DFT results

Calculations on atomic H coadsorbed with 7.3 preadsorbed CO per nm² on Ir(211) (1.09 nm² surface supercell) with RPBE//rev-vdW-DF2 (remark: the same calculation in rev-vdW-DF2 missed its lab check on clean surfaces; the layer rearranges into a lower form than its reference) yield a formation energy relative to H2(g) of -0.32 eV and a ΔE_ads relative to the clean surface (positive = weaker adsorption) of 0.32 eV.
With rev-vdW-DF2, we obtain for AlH2Cp adsorbed on Al-terminated Ni2Al3(10-11) (remark: this method missed its lab check; an adsorbate's ring lies on the surface, and has nearly left its metal) a formation energy (against AlH2Cp(g)) of -2.37 eV and a reaction energy of formation from solid aluminum, gaseous CH4 and gaseous H2 of 4.22 eV.
With optB88-vdW//rev-vdW-DF2, we obtain for CHCHCHCHCHCO on Rh(100) (remark: the same calculation in rev-vdW-DF2 missed its lab check) an energy of formation from CH4(g), H2O(g) and H2(g) of 4.85 eV.
With optB88-vdW//rev-vdW-DF2, we obtain for SiH3_ad on the Si termination of tetragonal WSi2(112) already bearing O adatoms at an areal density of 14.5 nm⁻² (1.24 nm² surface supercell) (remark: the same calculation in rev-vdW-DF2 missed its lab check on clean surfaces; the surface itself rearranges; the layer has a lower arrangement that the search missed; may include a further rebuilding of the surface) a formation energy ΔEf with respect to gaseous SiH4 and H2 of 0.07 eV.